ZnHg$_2$O$_3$ in #36 by r²SCAN + spin-orbit coupling (remark: The undoped crystal's own electrons and holes change the coefficient by 10 μV/K or more up to 10²⁰ per cm³ at 300 K, up to 10²⁰ at 600 K and up to 10²¹ at 900 K, and the second set's often at heavier doping and lower temperature too. Those values, of which some even have their sign reversed, hang on the gap, and on giving electrons and holes the same relaxation time. r2SCAN usually makes a gap too narrow. HSE06 gives these bands a gap of 0.08 eV) → undoped Seebeck coefficient (a, 300 K) -56 μV/K, undoped Seebeck coefficient (a, 600 K) -48 μV/K, undoped Seebeck coefficient (a, 900 K) -39 μV/K, undoped Seebeck coefficient (b, 300 K) -69 μV/K, undoped Seebeck coefficient (b, 600 K) -60 μV/K, undoped Seebeck coefficient (b, 900 K) -51 μV/K
full-Heusler MnCo$_2$Ge by r2SCAN → highest phonon frequency 310 cm-1, mean phonon frequency 218 cm-1, Debye temperature of the mean phonon frequency 419 K, widest phonon gap 0 cm-1, zero point energy 40.6 meV/atom, isochoric specific heat at 298 K 0.369 J/(g K)
Hf2TlC in P63/mmc by r2SCAN → formation energy -0.72 eV per atom
Co$_4$SrO$_8$ in #12 by r²SCAN+U → calculated least direct gap 1.49 eV
Cu$_2$GeO$_3$ in #44 by r2SCAN (remark: has imaginary modes) → most imaginary phonon frequency -100 cm-1
SnZnAsP in #24 by HSE06 + spin-orbit coupling → undoped carriers of each sign (600 K) 1.4e+14 per cm³, undoped carriers of each sign (900 K) 1.3e+16 per cm³
Al$_2$CaSe$_4$ in #66, n-type conduction by r²SCAN + spin-orbit coupling → highest power factor over relaxation time (300 K) 19 ×10¹⁰ W/(m K² s), highest power factor over relaxation time (600 K) 42 ×10¹⁰ W/(m K² s), highest power factor over relaxation time (900 K) 55 ×10¹⁰ W/(m K² s)
Zn$_2$Na$_2$O$_3$ in #14, positive charge carriers (holes) by r²SCAN + spin-orbit coupling → Seebeck coefficient at 600 K (doping 1e+18 per cm³) 656 μV/K, Seebeck coefficient at 600 K (doping 1e+19 per cm³) 459 μV/K, Seebeck coefficient at 600 K (doping 1e+20 per cm³) 272 μV/K, Seebeck coefficient at 600 K (doping 1e+21 per cm³) 131 μV/K
Sn5O6 in P21/c, at 600 K by r²SCAN+rVV10 → lattice thermal conductivity (c) 3.1 W/(m K)
Rb2NaVOF5 in I4mm by r²SCAN+U → isochoric specific heat at 298 K 0.606 J/(g K)
NiKCs$_2$F$_6$ in #139 by r²SCAN+U (remark: has imaginary modes) → most imaginary phonon frequency -34 cm-1, highest phonon frequency 637 cm-1, highest longitudinal phonon frequency at gamma 637 cm-1
Mg$_3$K$_2$Cl$_8$ in #12 by r²SCAN+rVV10 → isochoric specific heat at 298 K 0.696 J/(g K)